First-principles data

pristine (101) face of TiO2 in the anatase structure, ordered monolayer of the thiol C8H18S (R-SH → RS* + H*, R = octyl, H* on a surface anion) by r2SCAN+rVV10 on rev-vdW-DF2 geometries (remark: not checked against measurements; a small difference, which magnifies errors; at one density or more, protons moved, so the layer isn't quite the equation's product) → incremental reaction energy per added molecule (2.58 → 3.45 nm⁻², negative if exothermic) -1.3 eV, incremental reaction energy per added molecule (3.45 → 5.17 nm⁻², negative if exothermic) -1.6 eV
bare Ru(0001), inhibitor layer of butylamine (bound by BuNH2 → C4H10N* + ½ H2), 1.57 nm² cell by r2SCAN+rVV10 (remark: this method missed its lab check on layers' densities and losses) → ΔE_rxn per added molecule, 0 → 0.6 nm⁻² -1.46 eV, ΔE_rxn per added molecule, 0.6 → 1.3 nm⁻² -1.19 eV, ΔE_rxn per added molecule, 1.3 → 1.9 nm⁻² -1.07 eV, ΔE_rxn per added molecule, 1.9 → 2.5 nm⁻² -0.74 eV, ΔE_rxn per added molecule, 2.5 → 3.2 nm⁻² -0.21 eV
bare Cu(111) surface, ordered monolayer of the phosphonic acid C4H11O3P (R-PO(OH)2 → RPO3H* + ½ H2, R = butyl) by BEEF-vdW on rev-vdW-DF2 geometries (remark: not checked against measurements; a small difference, which magnifies errors) → incremental reaction energy per added molecule (3.64 → 4.55 nm⁻², negative if exothermic) -1.6 eV, incremental reaction energy per added molecule (4.55 → 5.21 nm⁻², negative if exothermic) 0.6 eV
OH-terminated amorphous SiO2 (4.1 OH nm⁻²), inhibitor layer of hexanethiol (bound by HexSH + OH* → C6H13S* + H2O), surface cell area 1.45 nm² by HSE06-D3(BJ)//r2SCAN+rVV10 (remark: r2SCAN+rVV10 missed its lab check on layers' densities and losses; one patch of a glass that a learned potential made; the full layer is unfavourable at 200 °C and 100 Pa; the slab has a lower form; this layer may not form) → ΔE_rxn per added molecule, 2.8 → 3.4 nm⁻² 0.18 eV, ΔE_rxn per added molecule, 3.4 → 4.1 nm⁻² 0.84 eV
clean (0001) facet of α-phase Al2O3, ordered monolayer of the amine C10H6F17N (R-NH2 → RNH2*, R = 1H,1H,2H,2H-perfluorodecyl) by optB88-vdW on rev-vdW-DF2 geometries (remark: not checked against measurements; a small difference, which magnifies errors) → incremental reaction energy per added molecule (2.04 → 2.56 nm⁻², negative if exothermic) -2.7 eV, incremental reaction energy per added molecule (2.56 → 3.41 nm⁻², negative if exothermic) -2.5 eV
clean monoclinic HfO2(-111), ordered monolayer of the alcohol C8H18O (R-OH → RO* + H*, R = octyl, H* on a surface anion) by BEEF-vdW on rev-vdW-DF2 geometries (remark: not checked against measurements; a small difference, which magnifies errors; at one density or more, protons moved, so the layer isn't quite the equation's product) → incremental reaction energy per added molecule (2.29 → 4.58 nm⁻², negative if exothermic) -1.0 eV
bare W(110) surface, ordered monolayer of the sulfonic acid C4H10O3S (R-SO3H → RSO3* + ½ H2, R = butyl) by BEEF-vdW on rev-vdW-DF2 geometries (remark: not checked against measurements; a small difference, which magnifies errors) → incremental reaction energy per added molecule (3.54 → 4.04 nm⁻², negative if exothermic) -2.9 eV, incremental reaction energy per added molecule (4.04 → 4.72 nm⁻², negative if exothermic) -2.0 eV
a-Si3N4 surface at coverages of 4.3 nm⁻² for F and 4.3 nm⁻² for NH, inhibitor layer of butanethiol (bound by BuSH → C4H9S* + H*, opening a bond of the surface), surface cell area 1.16 nm² by optB88-vdW//r2SCAN+rVV10 (remark: r2SCAN+rVV10 missed its lab check on layers' densities and losses; one patch of a glass that a learned potential made; sensitive to the site; the slab has a lower form; this layer may not form) → ΔE_rxn per added molecule, 0 → 0.9 nm⁻² -1.62 eV, ΔE_rxn per added molecule, 0.9 → 1.7 nm⁻² -1.18 eV, ΔE_rxn per added molecule, 1.7 → 2.6 nm⁻² -0.42 eV
O-precovered Mo(110) (θ = 0.5 ML, threefold hollows, 2×1 structure), inhibitor layer of butanethiol (bound by BuSH → C4H9S* + ½ H2), surface cell area 1.82 nm² by optB88-vdW//r2SCAN+rVV10 (remark: r2SCAN+rVV10 missed its lab check on layers' densities and losses) → ΔE_rxn per added molecule, 3.3 → 3.9 nm⁻² -1.55 eV, ΔE_rxn per added molecule, 3.9 → 4.4 nm⁻² -1.06 eV, ΔE_rxn per added molecule, 4.4 → 5 nm⁻² -1.08 eV, ΔE_rxn per added molecule, 5 → 5.5 nm⁻² -0.37 eV